Calculated properties

Formula & Symmetry & Functional & Transverse sound velocity v$_{t}$ of the polycrystalline aggregate [km/s] & θ$_{D}$ from the mean sound velocity [K] \\
\hline
ordered Cd$_{0.75}$Zn$_{0.25}$S$_{0.25}$Te$_{0.5}$Se$_{0.25}$ & No. 6 & PBEsol & 1.656 & 181.3 \\
BaCo$_{2}$Rh$_{2}$Sn$_{4}$Sr & Imma & PET-OMat-S (machine-learned potential) & 1.926 & 228.5 \\
Zr2Nb2Fe4AsP3 & Pm & PET-OMat-S (machine-learned potential) & 3.741 & 518.6 \\
PbPd$_{4}$Sc$_{4}$Sn & P4/m & SevenNet-0 (machine-learned potential) & 1.679 & 209.2 \\
Fe2Co5NiPd4 & Cm & PET-OMat-S (machine-learned potential) & 2.619 & 373.3 \\
C$_{3}$Si$_{7}$Sn$_{2}$ & Cm & PET-OMat-S (machine-learned potential) & 2.785 & 365.1 \\
Li$_{4}$Os$_{4}$Pb$_{3}$SnV$_{4}$ & P$\bar{4}$3m & SOGGA & 1.811 & 247.5 \\
Co$_{4}$Ga$_{3}$V & I4/mmm & PBEsol & 3.078 & 455.1 \\